Computed values

According to r2SCAN meta-GGA, Y2Ag [P4/mmm] has a shortest Y–Ag bond length of 3.12 Å and a NN Y–Y separation of 3.60 Å.
According to r2SCAN meta-GGA, NiPd6Pt [P4/mmm] has an average Bader charge of Ni of 0.38 e, an average Bader charge of Pd of -0.02 e and an average Bader charge of Pt of -0.23 e.
At the r2SCAN+rVV10 level, C24H18Cu2I2N4O3 [C2] shows a DOS effective mass m*_DOS (holes) of 4.1 mₑ, a VB effective density of states at room temperature of 2.1e+20 cm^-3 and an energy separation ΔE to the next valence band of 0.18 eV.
At the r2SCAN+rVV10 level, AgAlP2Se6 [C2] shows a DOS effective mass m*_DOS (holes) of 0.73 mₑ, a VB effective density of states at room temperature of 1.6e+19 cm^-3 and an energy separation ΔE to the next valence band of 0.42 eV.
At the r2SCAN meta-GGA level, Mg2ZrCu [P4mm] shows a density of states at the Fermi level of 0.50 per eV per atom.
At the r2SCAN+rVV10 level, C13H16N2O6S [P1] shows an electron effective mass for density of states calculations of 7.5 mₑ, an effective conduction band density of states (300 K) of 5.2e+20 cm^-3, a splitting between the lowest and second-lowest conduction bands of 0.11 eV, a m_h of 39 mₑ, a DOS effective mass m*_DOS (holes) of 14 mₑ and a VB effective density of states at room temperature of 1.3e+21 cm^-3.
At the r2SCAN meta-GGA level, Ca2Zn6Ge3 [P-62m] shows a real part ε_1 of the complex permittivity for 633 nm light of 17 and an ε″(633 nm) of 19.
At the r2SCAN + spin-orbit coupling level, AgZnF6 [R-3] shows a m_L(Ag) with the spin axis along [0.81 1 0.23] of 0.010 μ_B, a m_L(F) with the spin axis along [0.81 1 0.23] of 0.001 μ_B, a m_L(Ag) with the spin axis along [1 0.23 −0.26] of 0.073 μ_B and a m_L(F) with the spin axis along [1 0.23 −0.26] of -0.003 μ_B.
At the r2SCAN + spin-orbit coupling level, Ga8SbAs7 [F-43m] shows a valence-band spin-orbit splitting Δ_SO of 0.41 eV, a spin splitting ΔE_VB of 0.00 meV and a conduction-electron spin splitting of 0.00 meV.
According to r2SCAN meta-GGA, LiEu2(CN2)Br3 [Fd-3m] has a Bader volume averaged over Li sites of 4.0 Å³, a Bader volume averaged over Eu sites of 20.0 Å³, a Bader volume averaged over C sites of 6.3 Å³, a Bader volume averaged over N sites of 15.6 Å³ and a Bader volume averaged over Br sites of 36.3 Å³.
According to r2SCAN meta-GGA, Cu14ZnGe [Amm2] has a calculated bandgap energy of 0.00 eV.
At the r2SCAN+U level, BaFeF5 [P21/c] shows a Ba 5p PDOS per atom integrated over occupied states of 6.0, an occupied Ba 5p band centre relative to the VBM of -8.98 eV, a Fe 3d PDOS per atom integrated over occupied states of 5.5, an occupied Fe 3d band centre relative to the VBM of -5.02 eV, a F 2p PDOS per atom integrated over occupied states of 5.7 and an occupied F 2p band centre relative to the VBM of -2.05 eV.
At the r2SCAN meta-GGA level, Zr2Al3 [Fdd2] shows a reflectance at 450 nm of 49 %, a reflectance at 550 nm of 50 %, a reflectance at 633 nm of 52 % and a reflectance at 650 nm of 52 %.
According to r2SCAN meta-GGA, Ba2YF8 [C2/m] has a magnetic moment per atom of 0.09 Bohr magnetons per atom.
At the r2SCAN meta-GGA level, Fe5Co6Si [Immm] shows a 3d-projected local density of states at the Fermi level per eV per iron atom of 0.31, a 3d-projected local density of states at the Fermi level per eV per cobalt atom of 0.14 and a 3p-projected local density of states at the Fermi level per eV per silicon atom of 0.23.
According to r2SCAN meta-GGA, Zr2Ni9In [P4/mmm] has an average Bader charge of Zr of 1.57 e, an average Bader charge of Ni of -0.41 e and an average Bader charge of In of 0.54 e.
According to r2SCAN+U, K3NpCl6 [P2_1/c] has an E_above_hull of 28 meV atom⁻¹ and a mass density of 2.91 g cm⁻³.
At the r2SCAN meta-GGA level, Na3U2TaN6 [C2/m] shows a N 2p PDOS per atom integrated over occupied states of 4.0 and an occupied N 2p band centre relative to the VBM of -3.11 eV.
According to r2SCAN meta-GGA, ZrTi2InC [P4/mmm] has a carbon electric field gradient (V_zz) of 0.38 ×10²¹ V/m² and an electric field gradient asymmetry η at the carbon nucleus of 0.00.
At the r2SCAN+rVV10 level, La6Ga2ON [Fm-3m] shows a λ at the reflectance dip of 530 nm and a R at the reflectance dip of 54 %.
According to r2SCAN+rVV10 shifted to the HSE06 gap, Cs5CuBi2 [R-3m] has a refractive index n (λ → ∞) of 2.72, a high-frequency dielectric constant of 7.38, an index of refraction at 589 nm of 3.78, a birefringence Δn at long wavelengths of 0.311, a birefringence at 589 nm of 1.061 and a direct absorption onset at α = 1 μm⁻¹ of 1.69 eV.
At the r2SCAN meta-GGA level, MgAu2Ga2 [P6_3/mmc] shows a shortest Au–Ga bond length of 2.58 Å and a shortest Mg–Au bond length of 2.86 Å.
According to r2SCAN meta-GGA, La3Pd3Cu2 [Cmcm] has a formation energy from the elements of -0.61 eV atom⁻¹.
According to r2SCAN meta-GGA, ScAu3Al2 [P63/mmc] has a magnitude of C_Q(Al) of 3.55 MHz and a highest pure quadrupole resonance frequency of aluminum of 1.07 MHz.